Formula  Symmetry  Theory  Remark  Bulk modulus B [GPa]
CsScCdCl6  P312  DFT (PBEsol)  -  16
Ir3RhIn4  Im-3m  PET-OMAD-S (machine-learned potential)  doubtful: the cell is unstable against strain in DFT  178
CsAgAsCl6  C2  DFT (PBEsol)  -  12
In3Al2P2Bi3  R3m  MACE-MPA-0 (machine-learned potential)  -  45
Al3GaPSb3  Amm2  DFT (PBEsol)  -  57
Au2Ag2SnSb  R3m  PET-OMAD-S (machine-learned potential)  -  82
Ga6ScAlO12  R-3  GFN1-xTB (tight binding)  -  130
CsNa2CuO2  I4/mmm  DFT (PBEsol)  -  40